interstitial H near SiO<sub>2</sub> on Si-strained Si<sub>0.5</sub>Ge<sub>0.5</sub>(001), 5.4 Å into the amorphous SiO2 from interface 1, bonded to 1 O at charge +1, bonded to 1 Si at charge -1 / HISS (remark: one site in one model; a metastable level in HSE06; its depth differs with its charge; the same calculation in HSE06 missed its lab check) / E(0/-1) − E<sub>V</sub>, with E<sub>V</sub> of Si<sub>0.5</sub>Ge<sub>0.5</sub>: 0.17 eV
germanium vacancy near the interface of HfO<sub>2</sub>/SiO<sub>2</sub> on Si<sub>0.5</sub>Ge<sub>0.5</sub>(001) coherently strained to Si, 1.7 Å into the Si0.5Ge0.5 from interface 1, the upper (001) face of Si0.5Ge0.5 against SiO2, at a site bonded to 4 Si / TASK (remark: one site in one model; includes a wider rearrangement of the stack; the same calculation in HSE06 missed its lab check) / E(0/-1) − E<sub>V</sub>, with E<sub>V</sub> of Si<sub>0.5</sub>Ge<sub>0.5</sub>: 0.11 eV